vdW-DF-cx predicts that Al$_{4}$OsNiB$_{4}$ (P4/m) (remark: doubtful: it includes the strain energy of another functional's geometry) has a formation energy of -0.23 eV per atom.
SCAN predicts that a (11-20)-oriented surface of RhSrO$_{6}$At (P312) (thickness t = 5.4 Å) has a computed bandgap energy of 1.04 eV.
DFT-LDA gives a (10-10)-oriented surface of Cu$_{3}$Sc$_{3}$SiGe$_{2}$ (P-62m) (thickness t = 11.1 Å) (remark: doubtful) a workfunction of 3.29 eV.
DFT-LDA gives the (110) surface of AgSbTe2 (Fd-3m) (15.0 Å film) a workfunction of 4.58 eV.
r²SCAN gives substitutional chlorine on the tellurium site ($\mathrm{Cl_{Te}}$) (3-fold site) in a sheet of arsenic telluride (8.33% Cl substitution) a distance between the outermost atomic planes of 7.159 Å, a mean dopant–neighbour distance over the 3 closest atoms of 2.820 Å and a relative variation of the area per atom of 0.699 %.
HSE predicts that substitutional calcium on the strontium site ($\mathrm{Ca_{Sr}}$) (3-fold site) in SnPt$_{2}$Sr$_{5}$ (I4/mcm) (10% Ca substitution) has a N(E) within ~0.4 eV of E$_{F}$ of 0.459 states/eV per atom.
HSE predicts that a (010)-oriented surface of scandium aluminate (P2$_{1}$/m) (thickness t = 11.3 Å) has a surface energy per unit area of 1.60 J/m^2.
HSE gives a neutral chlorine vacancy ($\mathrm{V_{Cl}}$) (site 1 of 2) in NiCs$_{2}$Cl$_{5}$ (I4mm) (32-atom host supercell) (remark: doubtful) a computed widest band gap in the vicinity of the Fermi level of 1.016 eV.
SevenNet-0 (machine-learned potential) predicts that Al$_{2}$La$_{2}$Se (R-3m) has a Hill shear modulus of 25.92 GPa, a Hill Young's modulus E$_{H}$ of 69.18 GPa, a c$_{11}$ of 103.2 GPa, a c$_{12}$ of 54.19 GPa, a c$_{13}$ of 54.64 GPa and a c$_{33}$ of 93.78 GPa.
r2SCAN+rVV10 predicts that substitutional chlorine on the oxygen site ($\mathrm{Cl_{O}}$) (next to 1 Pd) in PdSr$_{2}$O$_{4}$ (Pbam) (1/16 substitution) has a computed energy of the lowest unoccupied state relative to the highest occupied state of 0.000 eV.
r²SCAN gives Pd3Bi2MnO8 (P-1) a N(E) within ~0.4 eV of E$_{F}$ of 0.166 states/eV per atom, a spin polarization P close to the Fermi level of 13.86 % and a largest atomic spin magnetic moment of 2.716 Bohr magnetons.
GGA-PBEsol predicts that a (101)-oriented surface of Hg$_{2}$SiS$_{4}$ (I-42m) (thickness t = 15.1 Å) has a VBM depth below vacuum of 6.21 eV.
AM05 gives a (001) film of LaAuIn (about 12 Å thick (on the ordered crystal's own axes), with Ca for the outermost La) a N(E) within ~0.2 eV of E$_{F}$ of 0.701 states/eV per atom.
r²SCAN gives a (100)-oriented surface of Au$_{3}$BaSi (I4mm) (thickness t = 7.0 Å) a N(E) within ~0.2 eV of E$_{F}$ of 0.418 states/eV per atom.
GGA-PBEsol gives the (101) surface of Ti4Ru5Ge (P4/mmm) (6.0 Å film) a workfunction of 3.83 eV.
PET-OMAD-S (machine-learned potential) gives Rh3Sn (Pm-3m) a Hill shear modulus of 91.37 GPa, a Hill Young's modulus E$_{H}$ of 240.7 GPa, a c$_{11}$ of 295.4 GPa, a c$_{12}$ of 181.9 GPa, a c$_{44}$ of 125.7 GPa and a ν$_{VRH}$ of 0.317.
r2SCAN+SOC gives Al$_{6}$RuSi$_{2}$ (P-62m) a N(E) within ~0.2 eV of E$_{F}$ of 0.277 states/eV per atom.
PET-OMat-S (machine-learned potential) predicts that Rb2PtTe2 (Immm) has a formation energy of -0.82 eV per atom.
HSE06+D3 gives a nanosheet of GaIn$_{5}$TeSe$_{5}$ (Cm) (1-layer-thick film) a computed bandgap energy of 2.17 eV.
r2SCAN+D3(BJ) predicts that a nanosheet of ordered InTe$_{0.5}$Se$_{0.5}$ (P-3m1) (1-layer-thick film) has a harmonic mean of the directional hole effective masses of 0.239 m_0.
r²SCAN predicts that a neutral Mg vacancy in Mg2Cr3GaS8 (R-3m) (28-atom cell, from the pure elements) (remark: not the ground state) has an E$_{f}$ of 4.90 eV.
PET-OMat-S (machine-learned potential) gives a (10-10)-oriented surface of TlBaSb (P6$_{3}$mc) (thickness t = 8.4 Å) a surface energy per unit area of 0.53 J/m^2.
GAM predicts that Ge substituting for Si in Ti6GaSi (P-6m2) (1 in 6) has a substitutional energy of 0.66 eV.
HSE predicts that a (110)-oriented surface of Ni$_{7}$Pt$_{3}$ (Pmm2) (thickness t = 8.4 Å) has a computed bandgap energy of 0.00 eV.
RS-DDH+SOC predicts that BaCaGeS₄ (P2₁/m, #11) has a computed widest band gap in the vicinity of the Fermi level of 4.009 eV and a computed energy of the lowest unoccupied state relative to the highest occupied state of 4.009 eV.
DSH gives substitutional cesium on the potassium site ($\mathrm{Cs_{K}}$) in orthorhombic potassium niobate (25% Cs substitution) a computed widest band gap in the vicinity of the Fermi level of 4.972 eV and a computed energy of the lowest unoccupied state relative to the highest occupied state of 4.972 eV.
optPBE-vdW predicts that a neutral barium vacancy ($\mathrm{V_{Ba}}$) in SnCuBa (P6$_{3}$/mmc) (24-atom host supercell) has a N(E) within ~0.4 eV of E$_{F}$ of 0.804 states/eV per atom.
PBEsol+D3(BJ) predicts that a neutral lithium antisite on the sodium site ($\mathrm{Li_{Na}}$) in LiNaK$_{2}$Te$_{2}$ (P-4m2) (48-site supercell, all Δμ = 0 relative to the elemental phases) (remark: doubtful: it includes the strain energy of another functional's geometry) has an E$_{f}$ of -0.21 eV.
HISS predicts that a (11-20)-oriented surface of TlOsO$_{3}$ (R-3) (thickness t = 10.9 Å) (remark: doubtful: the gap is so narrow that the bands may be crossed or inverted) has a computed bandgap energy of 0.12 eV.
GGA-PBEsol predicts that ZnIr$_{9}$V$_{2}$ (P4/mmm) has a N(E) within ~0.4 eV of E$_{F}$ of 0.775 states/eV per atom.
HSEsol gives substitutional arsenic on the selenium site ($\mathrm{As_{Se}}$) (next to 1 Mo and 2 Ti) in a sheet of MoTiSe$_{4}$ (6.25% As substitution) a N(E) within ~0.4 eV of E$_{F}$ of 0.204 states/eV per atom.
DFT-LDA gives the (010) surface of TiTaNi2Si2 (Amm2) (3.9 Å film) (remark: doubtful: it includes the strain energy of another functional's geometry) a surface energy per unit area of 2.47 J/m^2.